DFT results

crystal; case; functional; remark; result
amorphous InGaZnO4 (cooled at 3 K/ps); O atom (bonded to 1 In, 2 Ga and 1 Zn at 1.87 to 2.51 Å), defect-free, quenched sample 3; r2SCAN with semicore states; "such values missed their lab check; a learned potential made the glass"; NQCC C_Q for ¹⁷O 3.89 MHz
vapor-phase W(CF₃)F₅ splitting into neutral WF₅ and CF₃ fragments; -; r2SCAN-D4//ωB97X-D3(BJ); not checked against measurements; bond cleavage energy at 0 K 1.97 eV
tetragonal GeO₂; N atom occupying an O lattice site, net charge -1 per defect, number density 1 x 10^20/cm^3, scattering by free charge carriers excluded; PBEsol (partly with r2SCAN force constants) + T-matrix and Boltzmann transport; "the same calculation in r2SCAN missed its lab check on dopants that give free carriers; the defect's scattering is probably a little low"; "κ_lat perpendicular to c at 300 K 35.6 W/m·K; κph(300 K) along c 57.9 W/m·K"
amorphous In-Ga-Zn oxide (In:Ga:Zn = 1:4:1); "Ga atom (bonded to 5 O; 2.56 Å from the defect) at interstitial H (charge -1; as a hydroxyl; nearest metals Ga at 2.6 Å, In at 2.7 Å, In at 2.8 Å, In at 2.9 Å and Zn at 2.9 Å)"; LAK on r2SCAN geometries; "such values missed their lab check; a learned potential made the glass; metals trap two of the electrons, and in HSE06 such forms are almost never as stable as charge +1; includes a lasting rearrangement of the glass"; ⁷¹Ga quadrupolar coupling constant C_Q -8.3 MHz
bare Cu(111) substrate; ordered monolayer of the thiol C11H24S (R-SH → RS* + ½ H2, R = undecyl); BEEF-vdW on rev-vdW-DF2 geometries; "not checked against measurements; without the metal adatoms that real thiolates bind; a small difference, which magnifies errors"; "differential reaction energy per molecule from 3.64 to 4.55 molecules/nm² (negative = favorable) -1.9 eV; differential reaction energy per molecule from 4.55 to 5.21 molecules/nm² (negative = favorable) 0.1 eV"
amorphous Al2O3 with 7.2 OH per nm²; "tricarbonyl(trimethylenemethane)ruthenium adsorbed on a full inhibitor layer of ethanol (bound by EtOH + OH* → C2H5O* + H2O; 5.4 per nm²), less one molecule per cell,, 1.11 nm² cell, gas at 10 Pa"; transition-state theory on rev-vdW-DF2//r2SCAN+rVV10; "not checked against measurements; one patch of a glass that a learned potential made; the slab has a lower form; with estimated vibrations"; log10 of the equilibrium fractional coverage by the intact molecule at 250 °C, ignoring reactions -8.0
gas-phase electron-impact dissociative ionization BHI + e⁻ → I⁺ + BH + 2e⁻; -; CCSD(T)//ωB97X-D3(BJ); not checked against measurements; thermodynamic threshold (T = 0 K) 12.91 eV
SiO₂ on Si₀.₇₅Ge₀.₂₅(110) coherently strained to Si; Si dangling bond (backed by three Si, a centre of the Pb family) near the interface, at a depth of 1.0 Å in the Si₀.₇₅Ge₀.₂₅ from interface 1; TASK; "one site in one model; the same calculation in HSE06 failed its lab check on Si and SiC"; effective U for charge state 0 0.84 eV
tetragonal (P42/nmc) ZrO2 with Ce on 6.25% of the cation sites; clamped to the polar phase's (001) plane at 0% biaxial strain, in its own lowest orientation, one quasi-random Zr30Ce2O64 cell; HSE06 on r2SCAN+rVV10 geometries; not checked against measurements; theoretical energy band gap (counting any defect levels) 4.26 eV
an O vacancy near the interface of orthorhombic Hf0.5Zr0.5O2(100) on amorphous Al2O3; 0.7 Å into the amorphous Al2O3 from interface 1, total charge +2, reaction: H in the O vacancy + H on a nearby anion → the vacancy + H2; r2SCAN + harmonic transition-state theory; "one path at one site in one model; only H's modes are counted; no tunnelling; not checked against measurements"; "reverse H/D kinetic isotope effect at 125 °C 1.9; reverse H/D kinetic isotope effect at 400 °C 1.8"
gas-phase dissociative electron attachment e⁻ + AlMe(CF3) → Al(CF3) + CH3⁻; -; r2SCAN-D4//ωB97X-D3(BJ); not checked against measurements; thermodynamic threshold (T = 0 K) 2.13 eV
clean ruthenium (0001) surface; "reaction MoO2Cl2 → MoO2Cl* + Cl* at a full inhibitor layer of acetylacetone (enol) (bound by Hacac → C5H7O2* + ½ H2; 2.5 per nm²), A = 1.57 nm², P = 10 Pa"; transition-state theory on rev-vdW-DF2//r2SCAN+rVV10; "not checked against measurements; from a constrained structure, not a true saddle; other bonds change too; the product can fall back, so it assumes a further step that takes 1 s; the top may be a constrained point on the way into the layer; with estimated vibrations"; "log10 of the net rate per site in s⁻¹ at 250 °C, ignoring competing reactions -8.3; log10 of the net rate per site in s⁻¹ at 400 °C, ignoring competing reactions -9.5; log10 of the net rate per site in s⁻¹ at 550 °C, ignoring competing reactions -10.2"
bare Mo(110); "reaction MoO2Cl2 → MoO2Cl* + Cl* at a full inhibitor layer of trimethoxy(propyl)silane (bound by Si(nPr)(OMe)3 → SiC5H13O2* + CH2O* + ½ H2; 2.0 per nm²), less one molecule per cell,, 1.54 nm² cell, gas at 10 Pa"; transition-state theory on optB88-vdW//r2SCAN+rVV10; "not checked against measurements; an unconfirmed saddle; the product can fall back, so it assumes a further step that takes 1 s; with estimated vibrations"; "log10 of the net rate per site in s⁻¹ at 250 °C, ignoring competing reactions 1.4; log10 of the net rate per site in s⁻¹ at 400 °C, ignoring competing reactions 1.1; log10 of the net rate per site in s⁻¹ at 550 °C, ignoring competing reactions 0.9"
perovskite SrTiO₃ with 4 Sr replaced by Ba in a supercell of 8 formula units; one quasi-random cell, (001) film clamped to the lattice of LaNiO3, space group P42mc, pseudocubic axes a ≤ b, single domain at 0 K and fixed strain; LDA; "the same calculation in r2SCAN+rVV10 missed its lab check; functionals give different forms of the perovskite cell; for one orientation of the dopants; the cell is polar, so this may be a frozen ferroelectric's response; omits the quantum motion that keeps real SrTiO3 non-polar"; "effective dielectric constant perpendicular to the film plane over a ±1 MV/cm field range 21.2; through-thickness polarization induced by a 1 MV/cm field (polarity with the weaker response) 1.73 μC/cm²; electrostatic energy density stored at 1 MV/cm in the dielectrically stiffer direction along the film normal 0.86 J/cm³"
AlN(0001), with NH2 on three in four of the top Al atoms and NH3 on the rest; reaction NH2* + butanal → N=C4H8* + H2O, 1.00 nm² cell; r2SCAN+rVV10; "not checked against measurements; other bonds change too; the polar slab has an unscreened field"; "ΔEr for forming the adsorbed products from the non-interacting reactants -0.12 eV; E(separated products) − E(separated reactants) 0.20 eV; product desorption energy 0.32 eV"
tetragonal (P42/nmc) ZrO₂:Al with Al at a cation-site fraction of 6.25% and compensating V_O at an O-site fraction of 1.56%; film constrained in plane to the (111) net of the polar phase, biaxially strained by -2%, own lowest-energy orientation, alloy modeled by one Zr₃₀Al₂O₆₃ SQS; PBEsol; the same calculation in r2SCAN+rVV10 missed its lab check; energy relative to the antipolar Pbca film -22.4 meV per formula unit